Calculated properties

compound, symmetry, case, theory, result
Mg₃PdCu (100), Cmcm, 8.9 Å film, r2SCAN meta-GGA, mean distance to the nearest neighbour 2.645 Å; distance between the film's outermost nuclei 6.980 Å; shortest distance between two atoms 2.581 Å
La2ScGe2, -, "(100) film, about 8 Å thick (on the ordered crystal's own axes), with Lu for the outermost La", DFT (PBEsol), mean distance to the nearest neighbour 2.792 Å; height between the outermost atoms 5.691 Å; distance from a replaced site to the nearest atom of the rest of the film 2.907 Å
CaPdIn₂, -, "thin (001)-oriented layer, about 8 Å thick, with Cd for the outermost In", DFT (PBEsol), mean distance to the nearest neighbour 2.793 Å; height between the outermost atoms 6.846 Å; distance from a replaced site to the nearest atom of the rest of the film 2.755 Å
LiLaAg2P2, -, "(10-10) film, about 15 Å thick (on the ordered crystal's own axes), with In for the outermost Ag", DFT (PBEsol), mean distance to the nearest neighbour 2.624 Å; height between the outermost atoms 14.37 Å; distance from a replaced site to the nearest atom of the rest of the film 2.637 Å
MnRuIrGe (110), F4̄3m, 6.3 Å film, r2SCAN meta-GGA, mean distance to the nearest neighbour 2.539 Å; distance between the film's outermost nuclei 4.584 Å; shortest distance between two atoms 2.443 Å
Mn₃Cu₄Ge₂, -, "thin (101̄0)-oriented layer, about 12 Å thick (on the ordered crystal's own axes), with Pd for the outermost Cu", DFT (PBEsol), mean distance to the nearest neighbour 2.465 Å; height between the outermost atoms 10.20 Å; distance from a replaced site to the nearest atom of the rest of the film 2.479 Å
Cd2HgSSe2, I-4m2, "(100) surface, 8.5 Å film", HSE06 hybrid DFT, mean distance to the nearest neighbour 2.554 Å; distance between the film's outermost nuclei 6.971 Å; shortest distance between two atoms 2.484 Å
Ti4Ag3, I4/mmm, "(110) surface, 6.1 Å film", r2SCAN meta-GGA, mean distance to the nearest neighbour 2.784 Å; distance between the film's outermost nuclei 4.139 Å; shortest distance between two atoms 2.725 Å
Ca2Ag, I4/mmm, "(100) surface, 5.5 Å film", r2SCAN meta-GGA, mean distance to the nearest neighbour 3.134 Å; distance between the film's outermost nuclei 3.603 Å; shortest distance between two atoms 3.096 Å
Ta₄NbC₄ (001), I4/m, 4.4 Å film, r2SCAN meta-GGA, mean distance to the nearest neighbour 2.149 Å; distance between the film's outermost nuclei 2.501 Å; shortest distance between two atoms 2.135 Å
TaPt₂ (110), I4/mmm, 7.2 Å film, r2SCAN meta-GGA, mean distance to the nearest neighbour 2.686 Å; distance between the film's outermost nuclei 4.652 Å; shortest distance between two atoms 2.676 Å
NiV₂F₁₂, P1̄, "2D sheet, 1 layer", r²SCAN+rVV10, mean distance to the nearest neighbour 1.791 Å; height between the outermost atoms 6.974 Å; lattice constant a 4.787 Å; lattice constant b 5.149 Å
BaYCuSe₃ (010), P2₁/m, 4.1 Å film, HSE06 hybrid DFT, mean distance to the nearest neighbour 2.634 Å; distance between the film's outermost nuclei 3.383 Å; shortest distance between two atoms 2.401 Å
V2GaC, P63/mmc, "(10-10) surface, 12.6 Å film", r2SCAN meta-GGA, mean distance to the nearest neighbour 2.153 Å; distance between the film's outermost nuclei 11.66 Å; shortest distance between two atoms 1.942 Å
CoNi3Cu2, P3m1, "(11-20) surface, 6.2 Å film", r2SCAN meta-GGA, mean distance to the nearest neighbour 2.385 Å; distance between the film's outermost nuclei 4.942 Å; shortest distance between two atoms 2.323 Å
CsRbSb2S4, C2, "(100) surface, 19.7 Å film", HSE06 hybrid DFT, mean distance to the nearest neighbour 2.651 Å; distance between the film's outermost nuclei 18.68 Å; shortest distance between two atoms 2.395 Å